- Si(111) with one H on each top Si atom, etch step (*Si)SiCl3 + HF(g) + H2O(g) → *SiH + H2O(g) + SiCl3F(g) (HF breaking the last Si-Si back bond, with H2O as the proton's relay), lateral cell area of 1.15 nm²: ωB97M-V//r2SCAN+rVV10 with a CCSD(T) cluster correction (remark: r2SCAN+rVV10 missed its lab check on barriers; a higher saddle may lie on the way; the saddle covers only a later part of the step; the saddle covers only part of the step) activation energy of the reverse reaction, measured from the adsorbed products 2.98 eV